wurtzite GaN (P63mc), As on N's site next to Fe on Ga's site, charge 0, spin 5/2, about C3v symmetry, nucleus: Ga with 4 N at 1.94 to 1.96 Å, 3.22 Å from the atom with the most spin, mean of 6 alike; r²SCAN on HSE06 geometries; ⁶⁹Ga quadrupolar coupling constant C$_{Q}$: 5.37 MHz; net spin within the atom's Voronoi cell: 0.010 electrons